Formula; Space group; Method; Remark; Electron effective mass m* [mₑ]
Ca2O6WZn; I4/m; r²SCAN; doubtful; 2.31
Al2InP2Sb; Cm; TASK; doubtful; 0.37
HKSn; Ama2; GGA-PBEsol; -; 0.42
Ge2Mg2O8Sn; C2/m; r²SCAN+D3(BJ)-ATM; -; 0.33
MgZn4O5; R3m; HSE; -; 0.27
BaSnF4; Amm2; GGA-PBEsol; -; 0.56
ordered K2.5Rb0.5TeF; I4/mmm; r²SCAN; -; 0.29
Au2GeS3; Cc; GGA-PBEsol; doubtful: the gap is so narrow that the bands may be inverted; 0.16
Cd5HgSTe5; P3m1; TM; doubtful: the gap is so narrow that the bands may be inverted; 0.05
HfS4Se6Sn4; P3m1; rVV10; -; 0.43
TiSiC2; P3m1; GGA-PBEsol; doubtful; 0.25
Li2CdZnSb2; R3m; HSE; -; 0.09
Ba4CaTe5; I4/mmm; BLYP; doubtful; 0.41
Pb4SSnTe4; R3m; GGA-PBEsol; -; 0.12
Al4Te3SeAt4; P1; r²SCAN+D3(BJ); doubtful; 0.38
CaTl2Br4; C2/m; WC; -; 0.53